Computed values

When an adatom of Ge on free-standing monolayer 2H-MoSe2 is calculated with rev-vdW-DF2 (remark: such values missed their lab check), the transition level above valence band (0/-1) is 1.73 eV, the transition level below conduction band (0/-1) is -0.23 eV and the transition level relative to the vacuum level (0/-1) is -3.81 eV.